DFT results

Sc3NbH8 in I4/mmm
functional: r2SCAN
density: 3.80 g/cm³
energy above competing phases: -19 meV/atom
cohesive energy: 3.75 eV/atom
states at Fermi level: 0.11 per eV per atom

AgTa(BO3)2 in R-3, no. 148
functional: r2SCAN
density: 6.00 g/cm³
energy above competing phases: 40 meV/atom
cohesive energy: 6.42 eV/atom